Computed values

adsorbate-free Ru(0001) compared to AlN(0001) with its top-layer Al atoms fully covered by NH2 and NH3 in a 3:1 ratio, initial uptake of bis(ethylcyclopentadienyl)ruthenium after the inhibitor acetic acid (100 Pa; a full layer wherever it stays), precursor at 10 Pa; transition-state theory on rev-vdW-DF2//r2SCAN+rVV10 (no better than guessing on published processes) (remark: this method missed its lab check on sticking probabilities; first steps on ideal surfaces, not a film's selectivity; this approach missed its lab check on selectivity; uptake on AlN may be too low; uptake on Ru(0001) is rough); log10 of the uptake rate ratio of Ru(0001) to AlN at 150 °C: -6.4; log10 of the uptake rate ratio of Ru(0001) to AlN at 250 °C: -5.4; log10 of the uptake rate ratio of Ru(0001) to AlN at 350 °C: -4.7